According to r²SCAN+U, MnNpF6 [R-3, #148] has a volume of 17 Å3/atom.